First-principles data

rhombohedral RbTaCl6 [R-3m, rhombohedral] by PET-MAD-S 1.6 (machine-learned potential) -> volume 29 Å³ per atom
rhombohedral FeCl2F6 [R-3, rhombohedral] by OFR2 (remark: doubtful: the average over energy may be far from the value at the Fermi level itself, and can even change the other way) -> density of states within about 0.2 eV of the Fermi level 0.578 states/eV per atom
36H-SiC [P3m1], +6.75% shear strain between [0001] and [11-20] by r²SCAN (remark: doubtful: the result may have an error that comes from the set-up or the analysis) -> hole mass (harmonic mean over directions) 1.030 m_e [experimental value: unstrained SiC (4H, P63mc): hole mass 1 m_e (density-of-states)]
cubic TiCu3 [Pm-3m, cubic] by HSE03 -> largest spin moment on one atom 1.464 μB
rhombohedral Hg5Se4Te [R3m, rhombohedral] by r²SCAN -> density 7.790 g/cm³, mean distance to the nearest neighbour 2.693 Å, lattice constant a 4.434 Å, lattice constant c 54.32 Å, mean distance from the Hg site to its 4 nearest neighbours 2.717 Å
orthorhombic SrPdNiAl5 [Imm2, orthorhombic] by r²SCAN -> elastic Debye temperature 435.4 K
tetragonal FePd6Cu [P4/mmm, tetragonal] by HSE06 -> net moment 0.7 μB per atom
monoclinic Ga2Al3P5 [Cm, monoclinic], +0.75% uniaxial strain along [100] by r²SCAN -> median energy of the optical transitions 5.096 eV, energy relative to the unstrained cell 0.537 meV/atom, uniaxial stress, positive in tension 1.180 GPa
trigonal Zn7HgSe7Te [P3m1, trigonal], +2% uniaxial strain along [0001] by PBEsol -> volume 24 Å³ per atom
tetragonal MgPd5Ga2 [I4/mmm, tetragonal], on the lattice of MgPd5Cd2 by PET-MAD-S 1.6 (machine-learned potential) -> elastic constant C44 48.48 GPa, Poisson's ratio (Hill average) 0.317, longitudinal speed of sound in a polycrystal 3.852 km/s, transverse speed of sound in a polycrystal 1.994 km/s, elastic Debye temperature 263.1 K
orthorhombic Sc2Zr6AsP3 [Amm2, orthorhombic] by PET-OMAD-S (machine-learned potential) (remark: without LO-TO splitting) -> top optical phonon 328 cm⁻¹
HfSn3S4Te4 [C2] by PBEsol -> mean distance from the Hf site to its 4 nearest neighbours 2.498 Å
B6NP4As [P3m1] by HSE06 -> energy of formation -0.3 eV per atom
SrCaZr2O6 [P4/mmm] by evGW0@r2SCAN -> onset of strong absorption (10 per μm) 6.356 eV, reflectance at 589 nm 10.41 %, refractive index at 589 nm 1.953, extinction coefficient at 589 nm 0.000, refractive index at 193 nm 2.659, extinction coefficient at 193 nm 0.188
PbMn2Cl6 [P-31m] by DD-RSH-CAM -> largest spin moment on one atom 4.672 μB
triclinic Cd2NiC10N4O8H14Cl4 [P-1, triclinic] by HSE06 -> energy of formation -0.7 eV per atom
orthorhombic RbKC2O2 [Cmcm, orthorhombic], +1.5% uniaxial strain along [010] by DD-r2SCANH -> calculated smallest direct gap 5.145 eV
rhombohedral B7N3As2Sb2 [R3m, rhombohedral] by PBEsol -> energy of formation 0.4 eV per atom
monoclinic Ca2ScAgS4 [P2/m, monoclinic], -1.2% uniaxial strain along [100] by GLLB-SC -> hole mass (harmonic mean over directions) 0.662 m_e
Pd5Cu3 [P4/mmm], on the lattice of Au5Cu3 by MACE-MPA-0 (machine-learned potential) -> shear modulus (Hill average) 31.61 GPa, Young's modulus (Hill average) 83.71 GPa, elastic constant C11 123.8 GPa, elastic constant C12 42.90 GPa, elastic constant C13 72.64 GPa, elastic constant C33 90.49 GPa
FeB-type MnB [Pnma] by PBEsol -> density of states within about 0.2 eV of the Fermi level 0.599 states/eV per atom, spin polarisation near the Fermi level 31.77 %, largest spin moment on one atom 1.823 μB
trigonal Zn3PrBi2 [P-3m1, trigonal], +2.4% biaxial strain in the (0001) plane by PET-OMat-S (machine-learned potential) -> volume 25 Å³ per atom
tetragonal YAu4Ag2 [I4/mmm, tetragonal], +2% biaxial strain in the (001) plane by PET-MAD-S 1.6 (machine-learned potential) -> energy relative to the unstrained cell 8.101 meV/atom, mean in-plane stress, positive in tension 3.392 GPa
rhombohedral Ga7As4Sb3 [R3, rhombohedral] by PBEsol -> elastic constant C33 123.5 GPa, elastic constant C44 32.94 GPa, Poisson's ratio (Hill average) 0.246, Vickers hardness (empirical estimate) 5.583 GPa, longitudinal speed of sound in a polycrystal 4.484 km/s, transverse speed of sound in a polycrystal 2.601 km/s